formula  space group  system  functional  remark  result
Rh2Pt2Cu3  C2/m  in the Co2Pt2Cu3 lattice  HSEsol  -  electronic density of states near the Fermi level (within about 0.2 eV) 0.612 states/eV per atom
SnTi2Te3Se3  P3m1  -  DFT-LDA  -  electronic density of states near the Fermi level (within about 0.2 eV) 0.458 states/eV per atom
CrCoPt2  P4/mmm  (001)-plane biaxial strain: +3%  r²SCAN+SOC  -  electronic density of states near the Fermi level (within about 0.2 eV) 1.150 states/eV per atom; maximum spin magnetic moment on a single atom 3.019 μ_B; magnitude of the largest atomic orbital magnetic moment 0.068 μ_B
BaZrN2  R-3m  (10-10)-plane biaxial strain: +0.8%  DFT-LDA  doubtful: the average over energy may be far from the value at the Fermi level itself, and can even change the other way  electronic density of states near the Fermi level (within about 0.2 eV) 0.174 states/eV per atom
CuGePSe  R3m  (10-10)-plane biaxial strain: +0.75%  r2SCAN meta-GGA  -  electronic density of states near the Fermi level (within about 0.2 eV) 0.134 states/eV per atom; E_strained − E_unstrained 0.860 meV/atom; mean in-plane stress σ_∥ (positive = tensile) 1.005 GPa
RuZrNbN2  R3m  -  rSCAN  -  electronic density of states near the Fermi level (within about 0.2 eV) 0.542 states/eV per atom
MnCu4Al5  P4/mmm  -  rSCAN  -  electronic density of states near the Fermi level (within about 0.2 eV) 0.271 states/eV per atom; maximum spin magnetic moment on a single atom 2.568 μ_B
Sc2ZrPd  P4/mmm  +1% biaxial (001) strain at constant perpendicular cell length  TASK  -  electronic density of states near the Fermi level (within about 0.2 eV) 1.005 states/eV per atom; Fermi-surface average of v_F 3.271 10⁵ m/s
Rh2CoSn  I4/mmm  -  HSE06 hybrid DFT  -  electronic density of states near the Fermi level (within about 0.2 eV) 0.283 states/eV per atom; electron spin polarization in an energy window around E_F 0.15 %; maximum spin magnetic moment on a single atom 2.315 μ_B
copper peroxide  P4_2/mnm  -  rev-vdW-DF2  -  electronic density of states near the Fermi level (within about 0.2 eV) 0.974 states/eV per atom; energy relative to the Cmcm phase -43.22 meV/atom
C40 vanadium disilicide  -  +1% biaxial (11-20) strain at constant perpendicular cell length  DFT-LDA  -  electronic density of states near the Fermi level (within about 0.2 eV) 0.601 states/eV per atom
Hf3Sn  Pm-3m  -  vdW-DF-cx  -  electronic density of states near the Fermi level (within about 0.2 eV) 0.935 states/eV per atom; Fermi-surface average of v_F 3.127 10⁵ m/s
La4As2SbBi  P2/m  -  DFT (PBEsol)  -  electronic density of states near the Fermi level (within about 0.2 eV) 0.160 states/eV per atom
TaNi2P2  P-3m1  -  HSE06 hybrid DFT  -  electronic density of states near the Fermi level (within about 0.2 eV) 0.341 states/eV per atom
Sc2TiC2  C2/m  on the lattice of Sc2MnC2  MGGAC  -  electronic density of states near the Fermi level (within about 0.2 eV) 0.417 states/eV per atom
In2Cu3  R-3m  -  HSE06 hybrid DFT  -  electronic density of states near the Fermi level (within about 0.2 eV) 0.321 states/eV per atom